Simulation summary

Calculations on an ordered alloy with N on 1 of 16 Si sites in Si (space group Fd-3m) (neutral Si15N cell of symmetry R3m, in shear on (111) along [11-2], other stresses relaxed) with DFT (r2SCAN) (remark: the structure may change to another form before the highest stress; the cell distorts with no load, and only one orientation of that was followed) yield a strain normal to the shear plane at 37.6% shear strain of -2.7 %.